Simulation summary

SrMgZn (P4/nmm, no. 129) | r²SCAN+rVV10+SOC | formation energy -0.16 eV per atom
RuCo2Ni2Al5 (Amm2, no. 38) | DFT-HSE06 | calculated band gap 0.00 eV
Y8CoAg2 (C2/m) | DFT-r2SCAN | mean distance from Ag to its 9 nearest neighbours 3.182 Å
Ag2Au7Cu (Pm, no. 6) | HISS | density of states within about 0.4 eV of the Fermi level 0.201 states/eV per atom